InGe₂Bi in I-42d by r2SCAN+rVV10 -> hardening of the highest Raman-active phonon for 1% linear compression 10.1 cm-1